formula; symmetry; system; method; result
trigonal ordered Ba0.5Ca0.5AgAs; No. 164; -1% biaxial strain parallel to (11-20); r2SCAN+SOC; volume per atom 24 Å³/atom
hexagonal SrCuGa; No. 194; -; PET-OMAD-S (machine-learned potential); "G_H 15.03 GPa; Hill Young's modulus E_H 40.27 GPa; single-crystal elastic constant C11 84.62 GPa; single-crystal elastic constant C12 59.15 GPa; single-crystal elastic constant C13 32.54 GPa; single-crystal elastic constant C33 33.44 GPa"